{"formula": "CaO6PbTi2", "sg": "Amm2", "xc": "r2SCAN+rVV10", "dn_avg/dP [10⁻³ per GPa]": 28.87, "max. stress optical coefficient (SOC) [per TPa]": 7.6, "largest longitudinal-mode acousto-optic figure of merit [10⁻¹⁵ s³/kg]": 31.92, "maximum Brillouin figure of merit n⁷p²/(ρv) [10⁻⁹ m² s/kg]": 818.5}
{"formula": "Br3O7Tl17", "sg": "P6_3/mmc", "xc": "r2SCAN+rVV10", "calculated density [g/cm^3]": 9.55, "energy relative to competing phases [meV/atom]": 18, "cohesive energy [eV/atom]": 3.11}